{"compound": "a-In–Ga–Zn–O with cation ratio In:Ga:Zn = 1:4:1", "system": "48 Ga atoms, sample 8, generated by quenching, no defect introduced", "method": "r2SCAN", "remark": "not checked against measurements; a learned potential made the glass", "atom-to-atom spread (1σ) of the initial-state Ga 1s shift [eV]": 0.22, "minimum initial-state Ga 1s binding energy shift relative to the mean [eV]": -0.56, "highest initial-state Ga 1s core-level shift (CLS) with respect to the atoms' mean binding energy [eV]": 0.48}